Simulation summary

Within r²SCAN+D4, Ca2AlIn3O8 [No. 6] is found to have an electron effective mass m* of 0.34 m0.
Within DFT (r2SCAN), Na4AlInI6 [No. 12] (remark: doubtful) is found to have an electron effective mass m* of 0.33 m0.
Within DFT-PBEsol, SnHg2TeSSe [No. 4] is found to have an electron effective mass m* of 0.36 m0.
Within TASK, CuC2N3 [No. 63] is found to have an electron effective mass m* of 0.41 m0.